Calculated properties

tetragonal cesium lanthanum bismuth oxide CsLaBi₂O₇ in P4/mmm | GGA-PBEsol (remark: doubtful: it includes the strain energy of another functional's geometry) | formation energy -1.57 eV/atom
YGaAl2O6 in R32 | GGA-PBE | formation energy -2.72 eV/atom
tetragonal strontium hafnium tin oxide Sr₃HfSn₂O₉ in P4/mmm | GGA-PBEsol | formation energy -2.70 eV/atom
rhombohedral manganese phosphorus triselenide in R3̄ | DFT-LDA (remark: not the ground state) | formation energy -0.20 eV/atom